Computed values

RPA@r²SCAN predicts that ordered SnSe0.25S0.25Te0.5 [#6] has a mixing energy relative to Sn2STe and Sn2SeTe in the Pmc21 structure of -0.898 meV atom⁻¹.